Calculated properties

Formula, Space group, Functional, Remark, Formation energy from the elements [eV/atom]
Zn₇Se₅Te₂, R3m, r2SCAN, -, -0.7
MnFe₃PtCo, Pmm2, r2SCAN, doubtful, -0.1
Li₅SbO₅, C2/m, MACE-MPA-0 (machine-learned potential), -, -2.0
Pb₅Si₄C₃, Pm, PET-OMat-S (machine-learned potential), -, 0.7